{"compound": "second intermediate species in Si–N bond rupture via HF attack on SiF3-NHSiH3 (a molecular model of silicon nitride) in water", "system": "3 further explicit waters, etchant at 1 mol/L, associative path; at this point: adduct", "method": "B3LYP-D4/C-PCM", "Si-N distance (bond to the leaving group) [Å]": 1.910}
{"compound": "gas-phase dissociative electron attachment e⁻ + ZnMe(hmds) → Zn(hmds)⁻ + CH3", "system": "hmds: bis(trimethylsilyl)amido", "method": "B2GP-PLYP-D3(BJ)//ωB97X-D3(BJ)", "remark": "not checked against measurements", "thermochemical threshold energy at 0 K [eV]": 1.45}
{"compound": "amorphous SiO2 layer between (110)-oriented tungsten electrodes with an additional 1.8 oxygen atoms per square nanometre", "system": "W atom (bonded to 1 O at 2.31 Å and 8 W at 2.65 to 3.18 Å; in the electrode's outer plane) in a stack", "method": "PBEsol ΔSCF on r2SCAN geometries", "remark": "atoms' shifts narrowly missed their lab check; one small model of the interface; the stack has a lower, rebuilt form", "core-level W 4f7/2 binding energy (from the Fermi level, calibrated to one measured line) [eV]": 31.10, "core-level W 4f binding-energy shift (relative to the mean line inside the electrode) [eV]": -0.05, "initial-state part of the W 4f shift (relative to the mean line inside the electrode) [eV]": 0.15, "final-state (screening) part of the W 4f shift (relative to the mean line inside the electrode) [eV]": -0.20}
{"compound": "W (110), bare", "system": "reaction HfCp(OMe)3 → C8H13HfO3* + H* (by C-H scission; HfCp(OMe)3 = (cyclopentadienyl)trimethoxohafnium) at a full inhibitor layer of acetic acid (bound by AcOH → C2H3O2* + ½ H2; 7.4 per nm²), less one molecule per cell,, 1.48 nm² surface unit cell", "method": "r2SCAN+rVV10", "Bader charge of the reacting W atom at the transition state [e]": 0.29, "Bader charge of the reacting C atom at the transition state [e]": 0.35, "Bader charge of the reacting H atom at the transition state [e]": -0.28}
{"compound": "amorphous phase of In-Ga-Zn-O with 4:1:1 cation stoichiometry", "system": "O atom (bonded to 2 In and 1 Ga; 2.63 Å from the defect) at interstitial H (charge -1; as H on metal; nearest metals Zn at 1.7 Å, In at 2.1 Å, Ga at 2.2 Å, In at 3.2 Å and In at 3.7 Å)", "method": "r2SCAN meta-GGA", "remark": "such values missed their lab check; a learned potential made the glass; usually not the lowest form at this charge; includes a lasting rearrangement of the glass", "quadrupole coupling C_Q of ¹⁷O [MHz]": 4.35, "field-gradient asymmetry η": 0.78}
{"compound": "aqueous cleavage of the Ge-N bond of Ge(OH)3-NHGeH3 (a cluster model of germanium oxynitride) by F⁻", "system": "3 extra explicit H2O, [etchant] = 1 M, associative pathway", "method": "PBE0-D3(BJ)/SMD//B3LYP-D4", "remark": "this method missed its lab check", "Gibbs energy barrier at 25 °C (largest rise from the reactants or any minimum reached first) [kJ/mol]": 44.8, "log10 of the Eyring rate per bond in s⁻¹ (25 °C, 1 mol/L of etchant)": 4.9}
{"compound": "gas-phase reaction SiH(NiPr2)⁻ → Si(NiPr2) + H⁻", "method": "ωB97M-V//ωB97X-D3(BJ)", "remark": "not checked against measurements; more diffuse functions might bind the anion more", "dissociation energy at 0 K [eV]": 2.51}
{"compound": "single Y atom on free-standing graphene with a divacancy co-doped by N and O alternating over its 4 rim sites", "system": "at its adsorption site", "method": "r2SCAN+rVV10", "Bader charge of Y [e]": 2.09, "Hirshfeld moment of Y [μB]": 0.00, "net spin moment [μB]": 0, "shortest Y-O distance [Å]": 2.12, "shortest Y-N distance [Å]": 2.24, "shortest Y-C distance [Å]": 2.30}
{"compound": "vacancy-compensated Ca-doped Pca2₁ Hf0.5Zr0.5O2, Ca on 9.38% of cation sites and vacancies on 4.69% of O sites", "system": "cell and ions relaxed to zero stress, single Zr15Hf14Ca3O61 SQS cell, single-domain state, 1 along the long axis, 3 along P measured from the fluorite phase", "method": "DFT (PBEsol)", "remark": "not checked against measurements; a more distorted form of the stress-free polar phase is lower; uncertain, as one strain is very soft", "piezoelectric constant d33 [pm/V]": -1.7, "piezoelectric constant d31 [pm/V]": 7.5, "piezoelectric constant d32 [pm/V]": -7.3, "piezoelectric constant d15 [pm/V]": 3.2, "piezoelectric constant d24 [pm/V]": 10.8}
{"compound": "RuAl (CsCl prototype), Σ5 (310)[001] symmetric tilt GB, Ag on Ru site", "system": "replacing ruthenium 1.7 Å from the grain-boundary plane, one solute atom for every 0.84 nm²", "method": "r2SCAN meta-GGA", "remark": "not checked against measurements", "segregation energy from a substitutional site in bulk RuAl (negative if bound) [eV]": 0.88}
{"compound": "amorphous HfO2 bearing 6.7 OH groups per square nanometer", "system": "C atom (bonded to 3 H and In; one of 3 alike) of intact adsorbed InMe3, at a coverage of 0.84/nm²", "method": "r2SCAN on r2SCAN+rVV10 geometries", "remark": "one small patch, and a learned potential made the glass", "Bader charge of C (ground state) [e]": -0.34, "Bader charge of C (with the core hole, counting its charge) [e]": -1.21, "adsorbate's gain of Bader electrons with the core hole (which overstates the charge transfer)": 0.09, "range of the initial-state C 1s shifts over the like atoms (highest less lowest) [eV]": 0.20}
{"compound": "gaseous SH(OiPr)", "system": "name: hydrido(isopropoxo)sulfur", "method": "ωB97M-V//ωB97X-D3(BJ)", "remark": "not checked against measurements; the ion is at best metastable", "adiabatic ionization energy [eV]": 8.49}
{"compound": "gas-phase electron-impact dissociative ionization Cu(O2CH) + e⁻ → O2CH⁺ (rearranged) + Cu + 2e⁻", "method": "CCSD(T)//ωB97X-D3(BJ)", "remark": "not checked against measurements", "thermochemical threshold energy at 0 K [eV]": 11.28}
{"compound": "gas-phase reaction La(iPrCp)3 + HF → La(iPrCp)2F + iPrCpH", "method": "ωB97M(2)//PBE0-D3(BJ)", "remark": "not checked against measurements", "reaction enthalpy at 298 K [kJ/mol]": -3.8}
{"compound": "Bi adsorbed on free-standing single-layer 2H-MoTe2", "method": "HSE06 hybrid DFT", "remark": "lacks dispersion, which matters here; not checked against measurements", "formation energy when neutral (from solid Bi) [eV]": 2.19}
{"compound": "amorphous TiO2 surface bearing 4.1 OH groups per nm²", "system": "reaction O-H* + MoCl5 → O-MoCl4* + HCl at a full inhibitor layer of butylphosphonic acid (bound by BuPO3H2 + OH* → PC4H10O3* + H2O; 3.4 per nm²), less one molecule per cell,, supercell area 1.46 nm², p_gas = 10 Pa", "method": "transition-state theory on rev-vdW-DF2//r2SCAN+rVV10", "remark": "not checked against measurements; from a constrained structure, not a true saddle; one patch of a glass that a learned potential made; the reference layer relaxed to a lower form; with estimated vibrations", "log10 of the rate constant of the reaction from the adsorbed state in s⁻¹ (400 °C)": -1.0}